First-principles data

| formula | symmetry | case | functional | remark | result |
|---|---|---|---|---|---|
| gaseous BMe(NMe3) | - | name: methyl(trimethylamine)boron | binary-encounter-Bethe (BEB) theory on G0W0 levels//ωB97X-D3(BJ) | not checked against measurements | total electron-impact ionization cross section at 8 eV 1.18 Å²; total electron-impact ionization cross section at 10 eV 2.12 Å²; total electron-impact ionization cross section at 12 eV 2.92 Å²; total electron-impact ionization cross section at 15 eV 4.41 Å²; total electron-impact ionization cross section at 20 eV 8.08 Å²; total electron-impact ionization cross section at 30 eV 13.4 Å² |
| cubic Y$_{2}$O$_{3}$ | Ia$\bar{3}$ | zirconium replacing yttrium complexed with zirconium replacing yttrium, lowest-energy configuration for each charge state | DD-r2SCAN | the pair may not be bound; not checked against measurements | relaxation volume (charge +2, Fermi level at the valence band top) -14.0 Å³; relaxation volume (charge +2, Fermi level at the conduction band bottom) -4.6 Å³; slope of the formation energy with tensile biaxial strain in the (001) plane (charge +2, Fermi level at the valence band top, minimum over orientations) 131 meV/%; slope of the formation energy with tensile biaxial strain in the (001) plane (charge +2, Fermi level at the valence band top, maximum over orientations) 140 meV/%; slope of the formation energy with tensile strain under uniaxial stress along [110] (charge +2, Fermi level at the valence band top, minimum over orientations) 38 meV/%; slope of the formation energy with tensile strain under uniaxial stress along [110] (charge +2, Fermi level at the valence band top, maximum over orientations) 68 meV/% |
| adsorbate-free Ta (110) facet | - | I atom (bonded to 4 Ta of the surface; one of 2 alike) of reacted SiH2I2 (split into SiH (on Ta), H (on Ta) and 2 × I (on Ta)), adsorption density 0.81 nm⁻² | r2SCAN+rVV10 | other products may be lower | shortest bond length I-Ta (to the surface) 2.85 Å; longest bond length I-Ta (to the surface) 3.44 Å; height above the adsorbate-free surface's top heavy atom 2.3 Å |
| Mo(N(CH$_{3}$)$_{2}$)4/Mo(321) with 5.4 nm⁻² of preadsorbed Si | - | lateral cell area: 1.67 nm² | rev-vdW-DF2 | this method missed its lab check on clean surfaces; an adsorbed state may be short-lived; the clean surface was searched harder than the layer; it binds differently on the clean surface | change in adsorption energy from the clean surface (positive if weaker) 3.04 eV |
| the reaction NbCl5* → NbCl4* + Cl* on Si-terminated NbSi2(10-12) precovered with 16.9 Nb per nm² | - | 1.53 nm² cell | harmonic transition-state theory on optB88-vdW//rev-vdW-DF2 | the same calculation in rev-vdW-DF2 missed its lab check on clean surfaces' barriers; the surface itself rearranges; the layer rearranges into a lower form than its reference; an adsorbed state may be short-lived; it may split as it lands; counts from the reactant's rearranged layer; the top may be too high, as its layer is in a higher form than the reactant's; the layer is metastable; only an estimate, as no saddle converged; may be too fast, as any rise to the separated fragments isn't counted | log10 of the forward rate constant in s⁻¹ (200 °C) 10.5; log10 of the forward rate constant in s⁻¹ (300 °C) 10.8; log10 of the forward rate constant in s⁻¹ (400 °C) 11.0 |
| amorphous In-Ga-Zn-O (In:Ga:Zn = 2:1:3) | - | Zn atom (bonded to 4 O; 3.97 Å from the defect) at an O vacancy holding two H (charge 0; as two H on metals; the missing O was bonded to 3 In and 1 Zn; nearest metals In at 2.0 Å, In at 2.1 Å, Zn at 2.5 Å, In at 2.6 Å and Zn at 3.2 Å) | DFT (r2SCAN) | not checked against measurements; a learned potential made the glass; with the core hole its sign may differ | initial-state Zn 1s binding-energy shift (relative to its element's mean in the defect-free film) 0.13 eV; initial-state Zn 1s binding-energy shift (relative to the same atom without the defect) 0.06 eV |
| the gas-phase ligand exchange MoO2(acac)2 + Al(CH3)3 → MoO2(acac)(CH3) + Al(acac)(CH3)2 | - | acac: acetylacetonate | ωB97X-D3(BJ) | - | Mo-C distance (new bond in the first product) 2.13 Å; Mo-C Mayer bond order (new bond in the first product) 1.07; Hirshfeld charge on the Mo in the first product 0.91 e; Al-O distance (new bond in the second product) 1.85 Å; Al-O Mayer bond order (new bond in the second product) 1.34; Hirshfeld charge on the Al in the second product 0.50 e |
| Ru on Ti's site in amorphous Ti42Si8N50 | - | mean over sites | RPBE on r2SCAN geometries | not checked against measurements; a learned potential made the glass; some hops don't start from their lowest state; some hops differ from the host atom's; sites were chosen for an easy hop of the host's atom | binding energy to a neighbouring Ti vacancy (positive if they attract) 0.15 eV |
| clean θ-TaN(0001) (Ta-terminated) | - | ordered monolayer of the phosphonic acid C10H6F17O3P (R-PO(OH)2 → RPO3H* + ½ H2, R = 1H,1H,2H,2H-perfluorodecyl), 2-molecule cell, 3.84 molecules/nm² | rev-vdW-DF2 | this kind of calculation missed its lab check; such changes were mostly too negative; a head's P has sunk onto the metal, so it's no plain phosphonate; a packing that reacted further is lower, so the layer may not last; a proton has passed between the heads, so the equation gives their average form | change in work function on coating -0.21 eV |
| the first intermediate in the aqueous cleavage of the Si-N bond of SiF2-NH in the ring SiF2NH(SiH2NH) (a cluster model of silicon nitride) by water (helped by H3PO4) | - | 3 further explicit waters, etchant at 1 mol/L, associative path; at this point: adduct | B3LYP-D4/C-PCM | - | Si-N distance (bond to the leaving group) 1.787 Å; Si-O distance (new bond) 1.857 Å; angle between the new bond and the bond to the leaving group 174 degrees |
| H2 adsorbed on Al-terminated Al3Ti(110) precovered with 3.6 N(CH3)2 per nm² | - | 1.4 nm² cell | optB88-vdW//rev-vdW-DF2 | the same calculation in rev-vdW-DF2 missed its lab check on clean surfaces | adsorption energy (negative if bound) -0.10 eV; change in adsorption energy from the clean surface (positive if weaker) -0.03 eV |
| IrAl | Pm-3m | Sc on Al's site | DFT (r2SCAN) | not checked against measurements; the ideal crystal is unstable in this method | solution energy (against bulk Sc and bulk Al) -0.20 eV |